First-principles data

crystal & system & theory & remark & result \\
\hline
bare amorphous Al2O3 & etch step HCl(g) → Cl (on 1 Al) + H (on 1 O) (HCl splitting its H-Cl bond, starting over Al and O), 1.11 nm² cell & r2SCAN+rVV10 & not checked against measurements; one patch of a glass that a learned potential made & pre-reaction adsorption energy (negative = favorable) -0.60 eV; reaction energy ΔEr (product relative to isolated reactants) -2.40 eV \\
(101) surface of α-cristobalite SiO₂ with a single-silanol density of 4.9 nm⁻² & etch step (*CH2)SiF2(CH3) + HCl(g) → *CH3 + SiClF2(CH3)(g) (HCl breaking the last Si-C back bond), 1.63 nm² surface cell & HSE06-D3(BJ)//r2SCAN+rVV10 & not checked against measurements & pre-reaction adsorption energy (negative = favorable) -0.46 eV; overall reaction energy (isolated reactants to isolated products) -0.53 eV; E(adsorbed products) − E(separated reactants) -1.00 eV; E_des of the gaseous product 0.47 eV \\
Si(100)-(2×1), with one Cl on each dimer atom & etch step Cl2(g) → Cl (near the surface, with no covalent bond to it) + Cl (on a further Si), with none of the surface's bonds parted (the first reaction of Cl2 near the Si-Ge back bond of (*Ge)SiCl3; once the site has reacted with 2 Cl2; Ge in place of three of the site's Si neighbours), 1.18 nm² cell & HSE06-D3(BJ)//r2SCAN+rVV10 & not checked against measurements; includes the strain of a crowded layer & pre-reaction adsorption energy, negative for a bound state -0.22 eV \\
β-Si₃N₄(101̄0) with NH₂ and NH coverages of 4.5 and 4.5 nm⁻² & etch step (*N)3Si(NH2) + HF(g) → (*N)3SiF + NH3(g) (HF replacing NH2), 1.32 nm² surface cell & HSE06-D3(BJ)//r2SCAN+rVV10 & not checked against measurements & pre-reaction adsorption energy (negative = favorable) -0.81 eV; overall reaction energy (isolated reactants to isolated products) -0.90 eV; ΔEr for the most favorable site identified (isolated reactants → isolated products) -1.01 eV; E(adsorbed products) − E(separated reactants) -1.33 eV; E_des of the gaseous product 0.43 eV \\
(2×1) phase of H-covered Si(001) & reaction GaCl3(g) + H* → GaCl2* + HCl(g) (exchange with a surface group; the two bonds swap partners) at a surface Ge atom next to Si, 2.36 nm² surface cell & rev-vdW-DF2//r2SCAN+rVV10 & not checked against measurements & adsorption energy prior to reaction, negative for binding -0.65 eV; reaction energy ΔE, separated reactants → separated products -0.07 eV; reaction energy to the adsorbed product state, referenced to the separated reactants, before desorption -0.38 eV; energy required to desorb the gaseous product 0.31 eV \\
Ge(100)-(2×1):Cl with one Cl on each dimer atom & etch step Cl2(g) → Cl (on its neighbour Ge) + Cl (on the site's own Ge), with the surface's Ge-Ge (the named bond) parted (the first reaction of Cl2 near the Ge-Ge back bond of (*Ge)2GeCl2; once the site has reacted with 1 Cl2), 1.28 nm² surface cell & HSE06-D3(BJ)//r2SCAN+rVV10 with a ωB97M-V cluster correction & not checked against measurements; includes the strain of a crowded layer & pre-reaction adsorption energy, negative for a bound state -0.23 eV; ΔE from the separated reactants to the product -2.18 eV \\
H-terminated 4H-SiC(112̄0) & reaction CH3(g) + H* → CH4(g) (abstraction by a radical) at a surface Si atom, 1.07 nm² surface cell & ωB97M-V//r2SCAN+rVV10 & not checked against measurements & adsorption energy prior to reaction, negative for binding -0.16 eV; reaction energy ΔE, separated reactants → separated products -0.71 eV; reaction energy to the adsorbed product state, referenced to the separated reactants, before desorption -0.86 eV; energy required to desorb the gaseous product 0.16 eV \\